| Compound | Symmetry | Case | Method | Theoretical minimum direct band gap [eV] |
|---|---|---|---|---|
| Sr5N2Se2 | No. 12 | at 2 GPa | N12-SX | 1.783 |